First-principles data

* a free-standing (001) film of 6 cation layers cut from polar orthorhombic (Pca21) HfO2, polar axis c, 1×2 cell, with 2 × (OH⁻ added on the positive face and H⁺ added on the negative face), doped with 1 N for O and 1 F for O per 52 Å² cell, dopants in the outermost cation layer at the polarization's positive face: PBEsol on r2SCAN+rVV10 geometries (remark: not checked against measurements; includes a lasting rearrangement of the host) solution energy (taking up HF and NH3 and giving off H2O) 0.621 eV per N